| formula | space group | case | method | remark | surface energy [J m⁻²] |
|---|---|---|---|---|---|
| Ti$_{2}$RhS$_{4}$(110) | No. 12 | 9.7 Å slab | PET-MAD-S 1.6 (machine-learned potential) | - | 0.85 |
| Pt2Ni5 | I4/mmm | (101) surface, 7.9 Å film | SevenNet-l3i5 (machine-learned potential) | - | 2.20 |
| AgCuAl$_{3}$(110) | No. 107 | 5.9 Å slab | HSE06 hybrid DFT | doubtful: it includes the strain energy of another functional's geometry | 1.10 |
| CeAgPb(10$\bar{1}$0) | No. 186 | 8.4 Å slab | PET-OMat-S (machine-learned potential) | - | 0.56 |
| Ga$_{2}$SeTe$_{2}$(010) | No. 9 | 10.5 Å slab | HSE06 hybrid DFT | - | 0.45 |
| Ta2TiO6 | P42/mnm | (001) surface, 4.4 Å film | r2SCAN meta-GGA | - | 2.16 |
| perovskite ScCrO$_{3}$(001) | - | 5.0 Å slab | r2SCAN meta-GGA | not the ground state | 1.85 |
| V$_{2}$RhPt$_{3}$(110) | No. 25 | 6.6 Å slab | HISS | doubtful: it includes the strain energy of another functional's geometry | 2.33 |
| Sc$_{2}$Fe$_{3}$Si(10$\bar{1}$0) | No. 194 | 4.2 Å slab | r2SCAN meta-GGA | - | 1.86 |
| Y$_{5}$NiAu$_{4}$(101) | No. 123 | 3.4 Å slab | HSE06 hybrid DFT | doubtful: it includes the strain energy of another functional's geometry | 1.30 |
| Mg6Ga2N | Fm-3m | (111) surface, 19.8 Å film | MS-PBEl | doubtful: it includes the strain energy of another functional's geometry | 0.73 |
| Sn$_{2}$Te$_{5}$(010) | No. 12 | 6.4 Å slab | BEEF-vdW | doubtful: it includes the strain energy of another functional's geometry | 0.29 |